Calculated properties

Within OFR2, MgBaSi3 [I-4m2, tetragonal] is found to have a near-Fermi-level density of states (DOS, window half-width ≈ 0.2 eV) of 0.309 states/eV per atom.
Experimentally, unstrained CdS (sphalerite, F-43m) has a band gap of 2.42 eV (298 K). zinc blende CdS ([110]–[001] shear strain: +4.5%) was studied in SCAN+rVV10, where its calculated band-gap energy equals 1.36 eV.
SnAgAuPd [I-4m2, tetragonal] was studied in LDA, where its ΔHf equals -0.22 eV per atom.
Within PBEsol, GaAlSe3 [Cc] is found to have a mean atomic volume of 24.6 Å³ per atom.
SnPdBa [P63/mmc, hexagonal] was studied in MS-PBEl, where its near-Fermi-level density of states (DOS, window half-width ≈ 0.2 eV) equals 1.041 states/eV per atom.
Within SevenNet-0+D3(BJ) (machine-learned potential), Ca2Mg2Se3S [Amm2] is found to have a mean atomic volume of 24.1 Å³ per atom.
PbSi3O8 [P2/m, monoclinic] was studied in PET-OMAD-S (machine-learned potential) (remark: without LO-TO splitting), where its ω_max(Γ) equals 903 cm^-1.
PdZnF6 [R-3] was studied in r²SCAN (remark: without LO-TO splitting), where its ω_max(Γ) equals 582 cm^-1.